Simulation summary

According to r2SCAN, a (001)-oriented Pt2Cu surface (Cmcm, orthorhombic) (3.9 Å film) has a specific surface energy of 2.10 J m-2. At the HSE06 level, a (101)-oriented Sr3Ti2O6 surface (I4/mmm, tetragonal) (11.5 Å film) (remark: doubtful: it includes the strain energy of another functional's geometry) shows a specific surface energy of 0.93 J m-2.